Simulation summary

AgTeO3 (P21/m), Cd substituting for Ag (6-fold site), 1 in 8 by GGA-PBEsol => substitution energy -1.18 eV
Mo5WTa6 (No. 12), Ti atom occupying a Mo lattice site (Ti(Mo)) (site 3 of 3), sublattice concentration 1/10 by optPBE-vdW (remark: doubtful: it includes the strain energy of another functional's geometry) => substitution energy 0.42 eV
Ta4SrO11 (No. 182), Ag atom occupying a Ta lattice site (Ag(Ta)) (site 1 of 2), sublattice concentration 1/8 by r²SCAN-L (remark: doubtful: it includes the strain energy of another functional's geometry) => substitution energy 13.17 eV
hexagonal perovskite Ta4Ba5O15, Cd atom occupying a Ta lattice site (Cd(Ta)) (3-fold site), sublattice concentration 1/4 by r²SCAN => substitution energy 11.99 eV
Ta4N5 (No. 87), Sb atom occupying a Ta lattice site (Sb(Ta)), sublattice concentration 1/16 by GGA-PBEsol => substitution energy 6.42 eV
SnRh3Sr2 (No. 166), Ba atom occupying a Sr lattice site (Ba(Sr)), sublattice concentration 1/8 by r²SCAN => substitution energy 0.27 eV
Sm3InN (Pm-3m), Tl substituting for In, 1 in 8 by r²SCAN => substitution energy -0.17 eV
Sn3Y2La3 (No. 193), Bi atom occupying a Sn lattice site (Bi(Sn)), sublattice concentration 1/12 by PET-OMAD-S (machine-learned potential) => substitution energy -0.12 eV
hexagonal YSi2, Cu atom occupying a Si lattice site (Cu(Si)), sublattice concentration 1/16 by optB88-vdW (remark: doubtful: it includes the strain energy of another functional's geometry) => substitution energy -1.66 eV
YC3O6H3 (R3m), N substituting for O (2-fold site), 1 in 12 by GGA-PBEsol => substitution energy 4.23 eV
FeVTi2 (No. 123), Ta atom occupying a vanadium lattice site (Ta(V)), sublattice concentration 1/8 by HSE => substitution energy -0.15 eV
ZrIBr2 (Cmcm), Se substituting for Br, 1 in 16 by r²SCAN+D3(BJ) => substitution energy 0.24 eV